At the r2SCAN meta-GGA level, AsPSc₄Se₂ (P2/m, no. 10) shows a mean Bader basin volume (Sc) of 11.1 Å³, a mean Bader basin volume (As) of 29.2 Å³, a mean Bader basin volume (P) of 27.9 Å³ and a mean Bader basin volume (Se) of 29.5 Å³.
At the r2SCAN meta-GGA level, Ba3SrAg2 (C2/m) shows a mean Bader basin volume (Ba) of 48.7 Å³, a mean Bader basin volume (Sr) of 43.2 Å³ and a mean Bader basin volume (Ag) of 43.2 Å³.
At the r2SCAN meta-GGA level, Fe₂Ni₃ (R3̄m, no. 166) shows a log moment slope with log volume of 0.55 and a hydrostatic bulk modulus of 195 GPa.
According to r2SCAN meta-GGA, Ag₅La₄Sc (P4/mmm, no. 123) has an interband ε2 (3 eV) of 7.2 and an interband ε2 (5 eV) of 4.8.